Simulation summary

According to RPBE+D3, the (0001) surface of β-Si3N4 (space group P63/m) (5.8 Å film) has an electron affinity (EA) of 3.4 eV. When Si3N4 (amorphous) is measured, the electron affinity is 2.1 eV.